{"compound": "Ba2FeRuSe6", "space_group": "Fm-3m, No. 225", "method": "PBEsol", "D_calc [g/cm3]": 6.330, "mean nearest-neighbor separation [angstrom]": 2.650, "lattice parameter along the a axis [angstrom]": 9.831, "mean distance d_avg of the 2 nearest atoms from the Se site [angstrom]": 2.458}
{"compound": "InGa3P2Sb2", "space_group": "Cmm2", "method": "r2SCAN", "D_calc [g/cm3]": 5.077, "mean nearest-neighbor separation [angstrom]": 2.497, "lattice parameter along the a axis [angstrom]": 8.311, "unit-cell edge length b [angstrom]": 8.365, "unit cell dimension c [angstrom]": 5.923, "mean distance d_avg of the 4 nearest atoms from the Ga site [angstrom]": 2.530}
{"compound": "B2GeHf4Zn", "space_group": "P-6m2, No. 187", "method": "r2SCAN", "D_calc [g/cm3]": 10.59, "mean nearest-neighbor separation [angstrom]": 2.486, "lattice parameter along the a axis [angstrom]": 3.409, "unit cell dimension c [angstrom]": 13.61, "mean distance d_avg of the 6 nearest atoms from the B site [angstrom]": 2.355}
{"compound": "CrFe3", "space_group": "R-3m", "method": "PBEsol", "D_calc [g/cm3]": 8.411, "mean nearest-neighbor separation [angstrom]": 2.412, "lattice parameter along the a axis [angstrom]": 7.889, "unit cell dimension c [angstrom]": 2.412, "mean distance d_avg of the 8 nearest atoms from the Cr site [angstrom]": 2.414}
{"compound": "RhCo2Cu2Al5", "space_group": "C2/m", "method": "r2SCAN", "D_calc [g/cm3]": 6.018, "mean nearest-neighbor separation [angstrom]": 2.433, "lattice parameter along the a axis [angstrom]": 11.95, "unit-cell edge length b [angstrom]": 3.970, "unit cell dimension c [angstrom]": 6.584, "β (conventional cell) [°]": 121.5}
{"compound": "AsAuMg", "space_group": "P6_3/mmc, No. 194", "method": "r2SCAN", "D_calc [g/cm3]": 8.296, "mean nearest-neighbor separation [angstrom]": 2.700, "lattice parameter along the a axis [angstrom]": 4.335, "unit cell dimension c [angstrom]": 7.285, "mean distance d_avg of the 3 nearest atoms from the As site [angstrom]": 2.503}
{"compound": "ScBi2AlGaN5", "space_group": "Cm", "method": "r2SCAN", "D_calc [g/cm3]": 7.054, "mean nearest-neighbor separation [angstrom]": 2.024, "lattice parameter along the a axis [angstrom]": 11.78, "unit-cell edge length b [angstrom]": 3.339, "unit cell dimension c [angstrom]": 8.701, "β (conventional cell) [°]": 119.9}
{"compound": "CdHgMgSe3", "space_group": "C222_1, No. 20", "method": "r2SCAN", "D_calc [g/cm3]": 5.638, "mean nearest-neighbor separation [angstrom]": 2.601, "lattice parameter along the a axis [angstrom]": 6.094, "unit-cell edge length b [angstrom]": 18.19, "unit cell dimension c [angstrom]": 6.102, "mean distance d_avg of the 4 nearest atoms from the Se site [angstrom]": 2.637}
{"compound": "Al3F4S4Sc", "space_group": "P3m1, No. 156", "method": "HSE06+D3", "D_calc [g/cm3]": 2.227, "mean nearest-neighbor separation [angstrom]": 1.891, "lattice parameter along the a axis [angstrom]": 7.412}
{"compound": "BaCaFeO6Sr", "space_group": "P4/nmm, No. 129", "method": "r2SCAN", "D_calc [g/cm3]": 5.147, "mean nearest-neighbor separation [angstrom]": 2.073, "lattice parameter along the a axis [angstrom]": 5.752, "unit cell dimension c [angstrom]": 8.130}
{"compound": "Mg2CdZnTe4", "space_group": "I-42m", "method": "HSE06", "D_calc [g/cm3]": 4.655, "mean nearest-neighbor separation [angstrom]": 2.727, "lattice parameter along the a axis [angstrom]": 6.411, "unit cell dimension c [angstrom]": 25.58}
{"compound": "SnCd5S3TeSe2", "space_group": "Cm", "method": "r2SCAN", "D_calc [g/cm3]": 6.342, "mean nearest-neighbor separation [angstrom]": 2.768, "lattice parameter along the a axis [angstrom]": 20.89, "unit-cell edge length b [angstrom]": 4.036, "unit cell dimension c [angstrom]": 6.997, "β (conventional cell) [°]": 109.4}
{"compound": "AlNbO6Sr2", "space_group": "P4/mmm, No. 123", "system": "P4/mmm site ordering, fraction of unlike pairs = 67%", "method": "HSE06", "D_calc [g/cm3]": 5.478, "mean nearest-neighbor separation [angstrom]": 2.100}
{"compound": "Br", "space_group": "Immm, No. 71", "method": "r2SCAN+D3(BJ)", "D_calc [g/cm3]": 4.477, "mean nearest-neighbor separation [angstrom]": 2.598, "lattice parameter along the a axis [angstrom]": 2.598, "unit-cell edge length b [angstrom]": 3.295, "unit cell dimension c [angstrom]": 6.925, "smallest separation between any bromine atom and another atom [angstrom]": 2.598, "lab value": "Br2 (orthorhombic, Cmce): density = 4.1 g/cm³"}
{"compound": "RhNiAgRu3", "space_group": "Amm2", "method": "r2SCAN", "D_calc [g/cm3]": 11.42, "mean nearest-neighbor separation [angstrom]": 2.531, "lattice parameter along the a axis [angstrom]": 2.702, "unit-cell edge length b [angstrom]": 4.450, "unit cell dimension c [angstrom]": 13.85, "mean first-shell distance ⟨R⟩ for the Ru site [angstrom]": 2.782}
{"compound": "Mg6W", "space_group": "Fm-3m, No. 225", "method": "PBEsol", "D_calc [g/cm3]": 3.628, "mean nearest-neighbor separation [angstrom]": 2.988, "lattice parameter along the a axis [angstrom]": 8.451, "mean distance d_avg of the 10 nearest atoms from the Mg site [angstrom]": 2.988}
{"compound": "InLi2S4Sc", "space_group": "P222_1, No. 17", "method": "HSE06", "D_calc [g/cm3]": 2.742, "mean nearest-neighbor separation [angstrom]": 2.450, "lattice parameter along the a axis [angstrom]": 5.702, "unit-cell edge length b [angstrom]": 11.25, "unit cell dimension c [angstrom]": 5.700, "mean distance d_avg of the 4 nearest atoms from the Li site [angstrom]": 2.458}
{"compound": "Al2S4Te", "space_group": "C2/m, No. 12", "method": "r2SCAN+D3(BJ)", "D_calc [g/cm3]": 3.167, "mean nearest-neighbor separation [angstrom]": 2.298, "lattice parameter along the a axis [angstrom]": 12.09, "unit-cell edge length b [angstrom]": 3.721, "unit cell dimension c [angstrom]": 8.920, "β (conventional cell) [°]": 126.0}
{"compound": "CoGe2", "space_group": "I4/mmm", "method": "r2SCAN", "D_calc [g/cm3]": 8.135, "mean nearest-neighbor separation [angstrom]": 2.508, "lattice parameter along the a axis [angstrom]": 3.304, "unit cell dimension c [angstrom]": 7.637, "smallest separation between any cobalt atom and another atom [angstrom]": 2.584, "lab value": "CoGe2 (face-centered orthorhombic): density = 7.5 g/cm³"}
{"compound": "CoFe5MnPt", "space_group": "Amm2, No. 38", "method": "PBEsol", "D_calc [g/cm3]": 10.33, "mean nearest-neighbor separation [angstrom]": 2.440, "lattice parameter along the a axis [angstrom]": 2.841, "unit-cell edge length b [angstrom]": 8.171, "unit cell dimension c [angstrom]": 8.148, "mean distance d_avg of the 14 nearest atoms from the Co site [angstrom]": 2.607}
{"compound": "BiIn4", "space_group": "P-3m1, No. 164", "method": "PBEsol", "D_calc [g/cm3]": 8.234, "mean nearest-neighbor separation [angstrom]": 3.284, "lattice parameter along the a axis [angstrom]": 3.421, "unit cell dimension c [angstrom]": 13.29, "smallest separation between any bismuth atom and another atom [angstrom]": 3.390}
{"compound": "Cu2HgS4Ti", "space_group": "I-42m, No. 121", "method": "r2SCAN", "D_calc [g/cm3]": 5.178, "mean nearest-neighbor separation [angstrom]": 2.330, "lattice parameter along the a axis [angstrom]": 5.493, "unit cell dimension c [angstrom]": 10.71, "mean distance d_avg of the 4 nearest atoms from the Ti site [angstrom]": 2.295}
{"compound": "La2SbSe", "space_group": "Imma", "method": "r2SCAN", "D_calc [g/cm3]": 6.227, "mean nearest-neighbor separation [angstrom]": 3.150, "lattice parameter along the a axis [angstrom]": 8.982, "unit-cell edge length b [angstrom]": 12.69, "unit cell dimension c [angstrom]": 8.957}
{"compound": "MnPt9Sc2", "space_group": "I4/mmm, No. 139", "system": "I4/mmm site ordering, fraction of unlike pairs = 67%", "method": "r2SCAN", "remark": "not the ground state", "D_calc [g/cm3]": 16.95, "mean nearest-neighbor separation [angstrom]": 2.785, "lattice parameter along the a axis [angstrom]": 5.602, "unit cell dimension c [angstrom]": 23.73}
{"compound": "ScSi2", "space_group": "I4/mmm, No. 139", "method": "r2SCAN", "D_calc [g/cm3]": 3.338, "mean nearest-neighbor separation [angstrom]": 2.615, "lattice parameter along the a axis [angstrom]": 3.297, "unit cell dimension c [angstrom]": 9.256, "smallest separation between any scandium atom and another atom [angstrom]": 2.798}
{"compound": "HgSb2", "space_group": "P-3m1, No. 164", "method": "r2SCAN", "D_calc [g/cm3]": 8.229, "mean nearest-neighbor separation [angstrom]": 3.029, "lattice parameter along the a axis [angstrom]": 4.261, "unit cell dimension c [angstrom]": 5.700, "mean distance d_avg of the 6 nearest atoms from the Hg site [angstrom]": 3.195}
{"compound": "rutile O2Ti", "space_group": "P4_2/mnm, No. 136", "method": "r2SCAN", "D_calc [g/cm3]": 4.230, "mean nearest-neighbor separation [angstrom]": 1.952, "lattice parameter along the a axis [angstrom]": 4.602, "unit cell dimension c [angstrom]": 2.961, "smallest separation between any titanium atom and another atom [angstrom]": 1.952, "lab value": "density = 4.245 g/cm³ (rutile), a = 4.59 Å (tP6)"}
{"compound": "BeTe", "space_group": "F-43m, No. 216", "system": "-2.4% axial strain in the [110] direction", "method": "HSE06", "D_calc [g/cm3]": 5.162, "mean nearest-neighbor separation [angstrom]": 2.416, "minimum first-shell coordination distance d_min of Be [angstrom]": 2.416, "largest Be–ligand distance in the first coordination shell [angstrom]": 2.436, "mean ε_trans [%]": 0.468, "lab value": "unstrained BeTe (zincblende, F-43m): density = 5.09 g/cm³ (calculated density)"}
{"compound": "AsHfNiSi", "space_group": "P4/nmm, No. 129", "method": "PBEsol", "D_calc [g/cm3]": 9.402, "mean nearest-neighbor separation [angstrom]": 2.513, "lattice parameter along the a axis [angstrom]": 3.645, "unit cell dimension c [angstrom]": 9.043, "mean distance d_avg of the 8 nearest atoms from the Ni site [angstrom]": 2.475}
{"compound": "Au4Li2Y", "space_group": "I4/mmm, No. 139", "method": "r2SCAN", "D_calc [g/cm3]": 11.59, "mean nearest-neighbor separation [angstrom]": 2.758, "lattice parameter along the a axis [angstrom]": 6.985, "unit cell dimension c [angstrom]": 5.230, "mean distance d_avg of the 10 nearest atoms from the Li site [angstrom]": 2.791}
{"compound": "C15 NbCo2", "space_group": "Fd-3m", "system": "-1.5% uniaxial strain along [001]", "method": "r2SCAN", "D_calc [g/cm3]": 9.486, "mean nearest-neighbor separation [angstrom]": 2.476, "minimum first-shell coordination distance d_min of Co [angstrom]": 2.346, "largest Co–ligand distance in the first coordination shell [angstrom]": 2.370, "mean ε_trans [%]": 0.482}
{"compound": "FeMnNi3Pt3", "space_group": "C2/m, No. 12", "method": "PBEsol", "D_calc [g/cm3]": 14.23, "mean nearest-neighbor separation [angstrom]": 2.606, "lattice parameter along the a axis [angstrom]": 7.268, "unit-cell edge length b [angstrom]": 7.492, "unit cell dimension c [angstrom]": 5.212, "β (conventional cell) [°]": 134.2}